Simulation summary

| compound | symmetry | case | functional | ρph(77 K) from Ziman's formula (r2SCAN, with any SOC correction) [micro-ohm cm] |
|---|---|---|---|---|
| CaRhIr | Cmcm | spin-orbit: if heavy | the Boltzmann equation for a metal (r²SCAN, scaled by Ziman's formula, with PBEsol's spin-orbit correction) | 6.10 |
| cubic Sc8Tc4Cu3Au | No. 221 | spin-orbit: if heavy | the Boltzmann equation for a metal (r²SCAN, scaled by Ziman's formula, with PBEsol's spin-orbit correction) | 3.61 |
| cubic ScHfPd6 | No. 225 | spin-orbit: if heavy | the Boltzmann equation for a metal (r²SCAN, scaled by Ziman's formula, with PBEsol's spin-orbit correction) | 0.99 |
| super-Cmcm indium antimonide | - | - | the Boltzmann equation for a metal (r²SCAN, scaled by Ziman's formula, with PBEsol's spin-orbit correction) | 6.52 |
| rhombohedral MgHfH4 | No. 166 | spin-orbit: if heavy | the Boltzmann equation for a metal (r²SCAN, scaled by Ziman's formula, with PBEsol's spin-orbit correction) | 2.58 |
| Na2ScIn3Te6 | P-3m1 | spin-orbit: if heavy | the Boltzmann equation for a metal (r²SCAN, scaled by Ziman's formula, with PBEsol's spin-orbit correction) | 13.84 |